{"formula": "TiMoRu3Ir3", "sg": "P4mm, no. 99", "xc": "DFT-r2SCAN", "heat of formation [eV per atom]": -0.4}
{"formula": "Ta4Cr2N3", "sg": "C2/m", "xc": "LDA (VWN)", "calculated energy gap [eV]": 0.0}
{"formula": "BN", "sg": "P63/mmc", "case": "+1% biaxial strain in the (0001) plane", "xc": "rVV10", "unit-cell parameter a [Å]": 2.541, "ρ_calc [g/cm3]": 2.200, "avg. NN distance rNN [Å]": 1.467, "minimum distance from N to its nearest neighbors [Å]": 1.467, "d_max from N to its first coordination shell [Å]": 1.467, "out-of-plane strain ε⊥ for the (0001) orientation [%]": 0.165, "expt.": "unstrained BN (hexagonal (h-BN), P63/mmc): a = 2.504, c = 6.661 Å; unstrained BN (hexagonal, P63/mmc): density 2.27 g/cm³ (ceramic, sintered)"}
{"formula": "Cu5S2Se2Te", "sg": "R3m", "xc": "PET-OMat-S (machine-learned potential)", "bulk modulus B0 [GPa]": 72}
{"formula": "ZrSeTe", "case": "two-dimensional structure", "xc": "DFT-PBEsol", "unit-cell parameter a [Å]": 3.802, "avg. NN distance rNN [Å]": 2.735, "vertical distance between the top and bottom atoms [Å]": 3.383, "minimum distance from Te to its nearest neighbors [Å]": 2.898, "d_max from Te to its first coordination shell [Å]": 2.898}
{"formula": "Zn3WS6", "sg": "Fm-3m, no. 225", "xc": "PET-OMat-S (machine-learned potential)", "lowest ω_opt(Γ) (< 0 if imaginary) [cm⁻¹]": -203.2}
{"formula": "HfO2", "sg": "Pca21", "case": "+2% biaxial strain in the (001) plane, other dimensions held", "xc": "DFT-PBEsol", "avg. NN distance rNN [Å]": 2.070, "minimum distance from Hf to its nearest neighbors [Å]": 2.046, "d_max from Hf to its first coordination shell [Å]": 2.309}
{"formula": "Sn2Zn3O5", "sg": "Imm2, no. 44", "xc": "DFT-r2SCAN", "mean atomic volume [Å3/atom]": 15}